(110) Nb$_2$Ti$_2$ZrN$_5$ surface [I4mm], slab thickness = 6.5 Å
functional: r2SCAN+D3(BJ)
surface energy per unit area: 1.90 J m⁻²

RuB [P$\bar{6}$m2]
functional: r2SCAN+D3(BJ)
N(E) within ~0.4 eV of E$_F$: 0.279 states/eV per atom

Al$_{12}$Mo [Im$\bar{3}$], tungsten incorporated on the molybdenum sublattice (W$_{\mathrm{Mo}}$), substitution level 1/4
functional: PBEsol
substitutional energy: 0.51 eV

orthorhombic NiMnGe [Pnma], neutral nickel vacancy defect (Vac$_{\mathrm{Ni}}$), 24-atom supercell
functional: HSE12s
N(E) within ~0.4 eV of E$_F$: 0.346 states/eV per atom
degree of spin polarisation around E$_F$: -10.69 %
net μ$_{spin}$ per cell: 31.15 μB
maximum atom-resolved spin moment: 4.311 μB

ordered LaTa$_{0.5}$Nb$_{0.5}$O$_4$ [Cm]
functional: PBEsol
cell volume per atom: 13.5 Å³/atom

GaTe [R-3m], sheet, 2 layers
functional: LDA
ionization energy: 5.12 eV
measured: GaTe (C2/m): ionisation energy 4.95 eV

(10$\bar{1}$0) ZrPo surface [P6$_3$/mmc], slab thickness = 16.3 Å
functional: r2SCAN
work function: 3.58 eV

EuRu2As2, (101) film, about 8 Å thick, with Sb for the outermost As
functional: PBEsol+SOC
magnetic moment per atom: 1.36 μ_B/atom

SrNi3Si2 [P63/mmc], neutral Sr vacancy, 36-atom cell, from the pure elements
functional: HSE06
remark: doubtful: it includes the strain energy of another functional's geometry
E$_f$: 3.13 eV

PtRh$_7$ [Fm$\bar{3}$m], nickel incorporated on the platinum sublattice (Ni$_{\mathrm{Pt}}$), substitution level 1/4
functional: PET-OMat-S (machine-learned potential)
substitutional energy: 0.31 eV

SnCdPb$_2$Te$_4$ [P4mm]
functional: PBEsol
E$_{form}$: -0.31 eV/atom

ordered W$_{0.5}$Mo$_{0.5}$S$_{0.5}$Se$_{1.5}$ [P2/m], chlorine incorporated on the selenium sublattice (Cl$_{\mathrm{Se}}$) (site 3 of 3), substitution level 1/12
functional: HSE06+D3(BJ)
computed max. energy gap near E$_F$: 0.721 eV
computed energy gap between occupied and unoccupied states: 0.000 eV

SrSnF6 [Fm-3m]
functional: SevenNet-l3i5 (machine-learned potential)
compression modulus: 46 GPa

thortveitite-type In2Ge2O7 [C2/m], Ir substituting for In, 1 in 6
functional: mTASK
computed max. energy gap near E$_F$: 2.241 eV
computed energy gap between occupied and unoccupied states: 1.601 eV
measured: undoped In2Ge2O7 (C2/m): band gap 4.43 eV

LiScSi2O6 [C2/c], P substituting for O (4-fold site), 1 in 24
functional: LMBJ
net μ$_{spin}$ per cell: 1 μB
maximum atom-resolved spin moment: 0.411 μB

wolframite-type TaGaO$_4$
functional: r2SCAN+rVV10
electron band mass: 0.92 m_0